DFT results

AlRh (Pm-3m, #221), (100)-oriented surface, slab thickness 17.9 Å, surface cell 1×1, ions relaxed, plane spacing d = 1.49 Å at the cut, as-cut terminations Al and Rh, Al side, Al atom nearest the vacuum; r2SCAN (remark: r2SCAN probably overstates the clean faces' magnetism); outward relaxation relative to the bulk-terminated position 0.00 Å; in-plane displacement from the bulk position 0.00 Å; Bader charge 1.35 e; d_min(Al-Rh) 2.541 Å; magnetic moment on the atom 0.08 μB
AlCo (Pm-3m, #221), (111)-oriented surface, Al termination, Co site 2.48 Å deeper than the outermost atom, 16.3 Å slab with Co-terminated back face, cleaved at a 0.81 Å interplanar gap, geometry optimized with 1×1 periodicity; r2SCAN (remark: r2SCAN probably overstates the clean faces' magnetism); outward relaxation relative to the bulk-terminated position -0.04 Å; in-plane displacement from the bulk position 0.00 Å; Bader charge -1.82 e; d_min(Co-Al) 2.398 Å; magnetic moment on the atom 0.10 μB
AlRu (Pm-3m, #221), [1-10]-oriented step edge on the (110) face, 1 ML step without reconstruction, from vicinal (4 4 -1) (w_terrace = 11.9 Å), 2nd most stable step-edge termination at mid-range μ in PBEsol, CN_min = 7 (Ru), ΔN_Al = −0.5 per period referenced to bulk and terraces, site average over 10-coordinate Ru, neighbour cutoff 3.09 Å; PBEsol; displacement u_⊥ from the bulk lattice site (normal to the vicinal plane, positive outwards) -0.03 Å; mean bond strain with respect to the bulk crystal -0.9 %; centre of the occupied d band (ε_d − E_F) -1.91 eV
NiSi2, A step (close-packed, with a square microfacet) on the (111) surface, fluorite structure, unreconstructed, terrace ending in a whole Si-Ni-Si layer, one layer high, from the vicinal (223) surface with terraces 15.4 Å wide, second lowest-energy edge termination in PBEsol at midway chemical potentials, whose least coordinated atom is Si with 5 neighbours, with 1 more Si atom per period than the crystal and its terraces would have, for the Si atom with 7 neighbours within 2.80 Å; PBEsol; displacement u_⊥ from the bulk lattice site (normal to the vicinal plane, positive outwards) -0.01 Å; mean bond strain with respect to the bulk crystal -1.3 %